Computed values

Cu2InGa5P4S4 (I-42m) | PET-OMAD-S (machine-learned potential) | B0 78 GPa
LaHfRh2 (P4/mmm) | GGA-PBEsol | B0 132 GPa
Li2CdSiTe2Se2 (C2) | r²SCAN | B0 34 GPa
K2Mg2AsSb (P4mm) | PET-OMat-S (machine-learned potential) | B0 24 GPa
Cs3KNa4Se2Te2 (I4mm) | PET-OMat-S (machine-learned potential) | B0 15 GPa
Sc2Si3Ge3 (C2/m) | r²SCAN | B0 91 GPa
Ta3TiMo5 (Cm) | EAM (force field) | B0 216 GPa
Ti2NbZn (I4/mmm) | GGA-PBEsol | B0 136 GPa
RaTe (Fm-3m) | r²SCAN | B0 29 GPa
MgLa2Zn4Si3 (P-4m2) | HSE | B0 78 GPa
Cs4SeSO6 (P3m1) | SevenNet-l3i5 (machine-learned potential) | B0 18 GPa
HfZrNb2Sn2 (Fmm2) | GGA-PBEsol | B0 136 GPa
LaRhAl2 (Cmcm) | GGA-PBEsol | B0 84 GPa
Sr2AgZn (Amm2) | PET-OMAD-S (machine-learned potential) | B0 27 GPa
Gd2Bi2S3O3 (Cm) | MACE-MPA-0 (machine-learned potential) | B0 40 GPa
Zr2VCu3 (R-3m) | PET-OMat-S (machine-learned potential) | B0 120 GPa
Cu2CdSnSe3Te (Cm) | GGA-PBEsol | B0 59 GPa
LiCuAlGaSe4 (I-4) | PBEsol+D3 | B0 59 GPa
Li4CaSc3 (Cmmm) | r²SCAN | B0 30 GPa
Ni2CoCu5Al8 (Amm2) | MACE-MPA-0 (machine-learned potential) | B0 142 GPa
Li2SrSe2 (P-3m1) | MACE-MPA-0 (machine-learned potential) | B0 38 GPa
Ti12C3ON2 (Cmm2) | MACE-MPA-0 (machine-learned potential) | B0 194 GPa
VWAl (P3m1) | MACE-MPA-0 (machine-learned potential) | B0 218 GPa
Ga2SSe2 (Cm) | GGA-PBEsol | B0 34 GPa
Ti5CrRh4 (P4/mmm) | GGA-PBEsol | B0 202 GPa
CuGaTe2 (P3m1) | PET-OMat-S (machine-learned potential) | B0 45 GPa [experiment: CuGaTe2 (chalcopyrite, I-42d): bulk modulus 44 GPa]
Sc2Pd4ZnIn (R-3m) | GGA-PBEsol | B0 138 GPa
GaAl3As2Sb2 (Cm) | PET-OMat-S (machine-learned potential) | B0 56 GPa
CaLa4Ag5 (P4/mmm) | PET-MAD-S 1.6 (machine-learned potential) | B0 47 GPa
Y2ScGa3O9 (P6_3) | MACE-MPA-0 (machine-learned potential) | B0 162 GPa
Ti2V3Fe (R-3m) | MACE-MPA-0 (machine-learned potential) (remark: doubtful: it relaxed to a cell whose proportions differ from the given one's by over 8%) | B0 151 GPa
Ba2Sr2Ca3 (P-1) | PET-OMAD-S (machine-learned potential) | B0 12 GPa